DFT results

crystal & symmetry & case & method & relative increase in κL of the isotopically pure crystal over natural abundance at 300 K in PBEsol [%] \\
\hline
CdGeN2 & I-42d, no. 122 & temperature: 300 & DFT-PBEsol & 4.7 \\